Computed values

| Crystal | Space group | System | Functional | Remark | EA [eV] | observed |
|---|---|---|---|---|---|---|
| hafnium silicate (HfSiO4) | F-43m, no. 216 | (1 1 0) slab, 11.6 Å film | HSE06@PBE | - | 4.18 | - |
| InGa2Sb3(1 0 0) surface | I-4m2, no. 119 | 4.4 Å film | DFT-r2SCAN | - | 4.01 | - |
| Hg2Zn2Se2TeS | R3m | (11-20) surface, 10.7 Å film | DFT-HSE06 | - | 4.36 | - |
| ordered Mg0.5Cd0.5S(11-20) surface | P3m1, no. 156 | 6.1 Å film | DFT-PBEsol | - | 3.64 | - |
| Al2Ga4Se3S3 | - | sheet | DFT (LDA) | - | 3.88 | - |
| delta-GaSe | P63mc | sheet, 3 layers | HSE06@PBE | - | 3.70 | GaSe (phase not stated): electron affinity = 3.35 eV |
| ordered WS0.5Se1.5 | Pmn2_1, no. 31 | freestanding sheet, 2 layers | DFT (LDA) | doubtful | 4.28 | - |
| alumina (Al2O3) | R3m, no. 160 | (11-20) slab, 9.1 Å film | HSE06@PBE | - | 2.94 | Al2O3 (phase not stated): electron affinity = 1.92 eV |
| moganite (silica) | C2/c, no. 15 | (0 0 1) slab, 13.7 Å film | DFT-r2SCAN | - | 4.38 | SiO2 (amorphous): electron affinity = 0.9 eV (300 K, approximate) |
| orthorhombic cesium lead bromide(0 1 0) surface | Pnma, no. 62 | 4.7 Å film | PBEsol+D3 | - | 2.45 | - |
| HfZrN2I2 | R3m | sheet, 1 layer | DFT (LDA) | doubtful | 4.37 | - |
| GaBN2(11-20) surface | P3m1, no. 156 | 7.2 Å film | DFT-PBEsol | - | 3.18 | - |
| copper indium telluride (CuInTe2) | P-4m2, no. 115 | freestanding sheet, 1 layer | DFT-HSE06 | - | 3.40 | - |
| ordered Sc0.6Al0.4N(1 0 0) surface | C2/m, no. 12 | 17.6 Å film | DFT-PBEsol | - | 3.22 | - |
| ordered Sc0.5Ga0.5N(11-20) surface | P3m1, no. 156 | 8.4 Å film | DFT (LDA) | - | 2.59 | - |
| Ruddlesden–Popper cesium tetrachlorocadmate(1 0 0) surface | - | 13.4 Å film | PW91 | - | 3.14 | - |
| galena (lead sulfide) | - | (1 1 0) slab, 8.3 Å film | DFT-HSE06 | - | 3.07 | PbS (Fm-3m): electron affinity = 4.6 eV (300 K) |
| ordered WSe1.75S0.25 | R3m, no. 160 | freestanding sheet, 2 layers | PBE+D3(BJ) | doubtful | 3.54 | - |
| MgCdZnTe3(10-10) surface | P6_3mc, no. 186 | 11.6 Å film | DFT-PBE | - | 3.68 | - |
| chalcopyrite silver gallium selenide(1 1 0) surface | - | 6.3 Å film | vdW-DF2 | - | 4.46 | - |
| antimony selenide (Sb2Se3) | Pnma, no. 62 | freestanding sheet, 1 layer | HSE06@PBE | - | 4.12 | Sb2Se3 (Pnma): electron affinity = 4.15 eV |
| In3P2As | I-4m2 | (100) surface, 6.3 Å film | DFT-PBEsol | - | 4.66 | - |
| ScAlN2 | P3m1 | (11-20) surface, 10.0 Å film | DFT-PBE | - | 2.08 | - |
| rhombohedral antimony telluride | R-3m, no. 166 | freestanding sheet, 1 layer | PBE+D3(BJ) | - | 4.13 | - |